DFT results

According to r²SCAN on r²SCAN+rVV10 geometries, a freestanding HfO2 membrane with (110) faces and 4 cation layers, derived from the centrosymmetric Pbcn polymorph (top and bottom surfaces each with 2 H2O added per 39 Å², Miller indices of the 4.9 × 5.7 × 5.2 Å cell) (remark: the same calculation in r2SCAN+rVV10 missed its lab check) has a γ_surf (mean of both faces, relative to the crystal and free H2O at 0 K) of 0.0 J/m^2 and an average adsorption energy E_ads per H2O molecule, referenced to the clean slab (negative if favourable) of -1.998 eV.
According to r²SCAN on r²SCAN+rVV10 geometries, a freestanding (010)-oriented Hf0.5Zr0.5O2 thin film 3 cation layers thick, cut from the ferroelectric orthorhombic Pca2_1 phase (clean slab, c as the polar axis, Hf layers alternating with Zr layers) (remark: not checked against measurements; it may have no barrier to the lower form; only metastable) has a γ_surf (mean of both faces) of 2.3 J/m^2, a ΔE_tot w.r.t. the bulk P21/c phase of 1311.0 meV per cation and a magnitude of the vacuum potential step across the slab of 0.15 eV.
At the LDA on r²SCAN+rVV10 geometries level, a vacuum-separated ZrO2 (001) slab containing 6 cation layers and constructed from the monoclinic structure (space group P21/c) (after adsorption of 1 HF per 27 Å² on each of the two surfaces) (remark: not checked against measurements) shows a γ_surf (mean of both faces, relative to the crystal and free HF at 0 K) of 0.1 J/m^2, an energy with respect to the bulk monoclinic (P21/c) phase and isolated HF at 0 K of 37.2 meV per cation and an average adsorption energy E_ads per HF molecule, referenced to the clean slab (negative if favourable) of -2.859 eV.